DFT results

[r²SCAN+rVV10] SiMe2(NMe2)2 adsorbed on bare Ir(111), intact molecule, surface coverage 0.98 nm^-2: shortest N(adsorbate)-Ir(surface) bond length = 2.27 angstrom, largest Δr(Si–N) upon adsorption = 0.085 angstrom, largest Δr(C–N) upon adsorption = 0.045 angstrom, largest Δr(Si–C) upon adsorption = -0.018 angstrom